KCoO₂ [P4₁2₁2]
functional: r²SCAN+U
enthalpy of formation: -1.41 eV atom⁻¹

Ba2CoO3(O2) [Cmcm]
functional: r²SCAN+U
enthalpy of formation: -2.02 eV atom⁻¹

MnIrGa [I4̄m2]
functional: r²SCAN
enthalpy of formation: -0.35 eV atom⁻¹

PmYO₃ [Cm]
functional: r²SCAN
enthalpy of formation: -3.76 eV atom⁻¹

LiCr₂SbO₆ [Pmn2₁]
functional: r²SCAN
enthalpy of formation: -2.11 eV atom⁻¹

hexagonal BaTiO₃ [P6₃/mmc]
functional: HSE
enthalpy of formation: -3.22 eV atom⁻¹
experiment: BaTiO3 (P4mm): formation enthalpy -3.414 eV/atom (298 K)

Tl₂CrO₄ [C2/m]
functional: GGA-PBE
enthalpy of formation: -1.49 eV atom⁻¹
experiment: Tl2CrO4 (orthorhombic, Pnma): formation enthalpy -957 kJ/mol (298 K)

Cs₃Mo₂Br₉ [R3m]
functional: r²SCAN+U+rVV10
enthalpy of formation: -1.46 eV atom⁻¹

Lu₂GaGe₂ [P4/mbm]
functional: r²SCAN
enthalpy of formation: -0.68 eV atom⁻¹

siderite (FeCO3) [R-3c]
functional: r²SCAN
enthalpy of formation: -1.44 eV atom⁻¹
experiment: formation enthalpy -740.57 kJ/mol (siderite, 298 K)

AgNi(SO₄)₂ [P1̄]
functional: r²SCAN+U
enthalpy of formation: -1.32 eV atom⁻¹

MgSiF₆ [I4/m]
functional: r²SCAN
enthalpy of formation: -3.60 eV atom⁻¹

Hf₂Pd₂Zn [P4/mbm]
functional: GGA-PBE
enthalpy of formation: -0.52 eV atom⁻¹

MnSn₃S₄ [Pmn2₁]
functional: r²SCAN
enthalpy of formation: -0.60 eV atom⁻¹

Sr₄Ni₃C₅ [C2/m]
functional: r²SCAN
enthalpy of formation: -0.19 eV atom⁻¹

MgTiO₂ [P6₃/mmc]
functional: r²SCANh
enthalpy of formation: -2.86 eV atom⁻¹